Simulation summary

Crystal  Functional  Remark  Reaction energy for separately adsorbed reactants and products [eV]
the reaction CH3C(O)2CHC(CH2)O* + O* → CH3C(O)2CHC(CH)O* + OH* on Mo(110)  optB88-vdW//rev-vdW-DF2  not checked against measurements  0.94
reaction Ru(C2H5)Cp(CO)2* + O* → Ru(C2H4)Cp(CO)2* + OH* on Ru(0001)  RPBE//rev-vdW-DF2  this method puts whole depositions too far uphill  -0.35